Computed values

Task: estimate the PBEsol on HSE06 geometries result for the oxygen-titanium pair (O_i–Ti_In) in bixbyite In2O3 in Ia-3 (charge 0, spin 1/2, on the In site with 6 O at a mean 2.19 Å, about C1 symmetry, nucleus: In with 6 O at 2.13 to 2.25 Å, 3.03 Å from the atom with the most spin) (remark: this charge is never the stable one).
Answer: quadrupole coupling eQVzz/h of ¹¹⁵In 134 MHz and net spin on the atom (in its Voronoi cell) -0.002 electrons